Computed values

Within PET-MAD-S 1.6 (machine-learned potential), PdAu in R-3m (+0.8% biaxial strain in the (0001) plane) is found to have a lowest optical phonon at the zone centre (negative if imaginary) of 96.13 cm⁻¹.
A nanosheet of SnO (ε_biax = -2% in plane) was studied in DFT (PBEsol), where its lowest optical phonon at the zone centre (negative if imaginary) equals 110.4 cm⁻¹.
In₂TeSe in P6₃mc, #186 was studied in PET-OMAD-S+D3(BJ) (machine-learned potential), where its lowest optical phonon at the zone centre (negative if imaginary) equals 19.96 cm⁻¹.
Within DFT (PBE), Rb2TiF6 in P-3m1 (on the lattice of Rb2HfF6) is found to have a lowest optical phonon at the zone centre (negative if imaginary) of 42.12 cm⁻¹, a mean electronic relative permittivity of 2.191, a long-wavelength refractive index (mean over directions) of 1.480 and a birefringence (extraordinary less ordinary index) of -0.020.
Al3PAs2 in P3m1 was studied in DFT (PBEsol), where its lowest optical phonon at the zone centre (negative if imaginary) equals 65.34 cm⁻¹, its mean electronic relative permittivity equals 9.117, its long-wavelength refractive index (mean over directions) equals 3.019 and its birefringence (extraordinary less ordinary index) equals -0.005.
Within SevenNet-l3i5 (machine-learned potential), CuFeV2O7 in C2 is found to have a lowest optical phonon at the zone centre (negative if imaginary) of -36.76 cm⁻¹.
Al₃As₂Sb in Imm2, #44 was studied in PET-OMat-S (machine-learned potential), where its lowest optical phonon at the zone centre (negative if imaginary) equals 75.06 cm⁻¹.
SnZrO₃ in R3m, #160 was studied in DFT (PBEsol), where its lowest optical phonon at the zone centre (negative if imaginary) equals 136.2 cm⁻¹, its mean electronic relative permittivity equals 5.978, its long-wavelength refractive index (mean over directions) equals 2.445 and its birefringence (extraordinary less ordinary index) equals -0.105.
Within MEAM (force field), MgAl₃ in Cmmm, #65 is found to have a lowest optical phonon at the zone centre (negative if imaginary) of 134.2 cm⁻¹.
Within SevenNet-0 (machine-learned potential), CdZnSeTe in P3m1, #156 is found to have a lowest optical phonon at the zone centre (negative if imaginary) of 39.56 cm⁻¹.
SnV2CGe2 in I-4m2 was studied in PET-OMAD-S (machine-learned potential) (remark: doubtful: it relaxed to a cell whose proportions differ from the given one's by over 8%), where its lowest optical phonon at the zone centre (negative if imaginary) equals -91.32 cm⁻¹.
HfVN₂ in P4/mmm, #123 was studied in MACE-MPA-0 (machine-learned potential), where its lowest optical phonon at the zone centre (negative if imaginary) equals 85.50 cm⁻¹.
WMoS₂Se₂ in P6̄m2, #187 ((0001)-plane biaxial strain: -3%) was studied in PBE+D3(BJ), where its lowest optical phonon at the zone centre (negative if imaginary) equals 35.18 cm⁻¹.
Within PET-OMAD-S (machine-learned potential), Pt₂CdZn in P4/mmm, #123 is found to have a lowest optical phonon at the zone centre (negative if imaginary) of 73.28 cm⁻¹.
Within PET-OMat-S (machine-learned potential), Co₃Cu in P6̄m2, #187 is found to have a lowest optical phonon at the zone centre (negative if imaginary) of 87.94 cm⁻¹.
Within MACE-MPA-0 (machine-learned potential), Ni₃AlBi in P6̄m2, #187 is found to have a lowest optical phonon at the zone centre (negative if imaginary) of 53.82 cm⁻¹.
Within PET-OMat-S (machine-learned potential), Mg₄SSe₂Te in Pm, #6 is found to have a lowest optical phonon at the zone centre (negative if imaginary) of 47.36 cm⁻¹.
Within MACE-MPA-0 (machine-learned potential), HfSi₂N₃ in I4/mmm, #139 is found to have a lowest optical phonon at the zone centre (negative if imaginary) of -389.8 cm⁻¹.
InTe in P6̄m2, #187 (ε_biax = +1.5% in the (0001) plane, all other strains zero) was studied in PET-OMat-S+D3(BJ) (machine-learned potential), where its lowest optical phonon at the zone centre (negative if imaginary) equals 17.45 cm⁻¹.
Within MACE-MPA-0 (machine-learned potential), Hf₄VCr₂N₇ in C2/m, #12 is found to have a lowest optical phonon at the zone centre (negative if imaginary) of 100.1 cm⁻¹.
Within PET-OMat-S (machine-learned potential), GdRu₄Ga₈ in I4/mmm, #139 is found to have a lowest optical phonon at the zone centre (negative if imaginary) of -43.31 cm⁻¹.
Within DFT (PBE), perovskite Ti₃AlN (+3% [110] uniaxial strain, lateral dimensions fixed) is found to have a lowest optical phonon at the zone centre (negative if imaginary) of 114.4 cm⁻¹.
Within PET-OMat-S (machine-learned potential), PtAsCu6 in Fm-3m is found to have a lowest optical phonon at the zone centre (negative if imaginary) of 83.28 cm⁻¹.
HfGeO₄ in P4̄2₁m, #113 (ε_biax = +2.4% in the (001) plane, all other strains zero) was studied in DFT (PBEsol), where its lowest optical phonon at the zone centre (negative if imaginary) equals 100.9 cm⁻¹, its mean electronic relative permittivity equals 4.815, its long-wavelength refractive index (mean over directions) equals 2.194 and its birefringence (extraordinary less ordinary index) equals 0.125.
Sn₃Sb₄ in P6₃/m, #176 was studied in DFT (PBE), where its lowest optical phonon at the zone centre (negative if imaginary) equals -43.61 cm⁻¹.
Na₂SnMoO₆ in R3̄, #148 was studied in DFT (PBEsol), where its lowest optical phonon at the zone centre (negative if imaginary) equals 66.67 cm⁻¹ and its mean electronic relative permittivity equals 5.434.
Ba₂TiSnO₆ in Fm3̄m, #225 (at a pressure of 2 GPa) was studied in PET-OMat-S (machine-learned potential), where its lowest optical phonon at the zone centre (negative if imaginary) equals 120.6 cm⁻¹.
Bi₃Sb in R3m, #160 ((0001)-plane biaxial strain: +1%) was studied in DFT (PBEsol), where its lowest optical phonon at the zone centre (negative if imaginary) equals 48.67 cm⁻¹.
Within PET-OMat-S (machine-learned potential), Al3P2As in P3m1 (on the lattice of Ga3P2As) is found to have a lowest optical phonon at the zone centre (negative if imaginary) of 74.81 cm⁻¹.
SnPb2Ge3 in I-4m2 was studied in DFT (PBE), where its lowest optical phonon at the zone centre (negative if imaginary) equals 31.14 cm⁻¹.
Within SevenNet-0 (machine-learned potential), fct FePt ((001)-plane biaxial strain: -1.6%) is found to have a lowest optical phonon at the zone centre (negative if imaginary) of 94.52 cm⁻¹.
Within SevenNet-l3i5 (machine-learned potential), BeCdSeS in Pmm2, #25 is found to have a lowest optical phonon at the zone centre (negative if imaginary) of 76.15 cm⁻¹.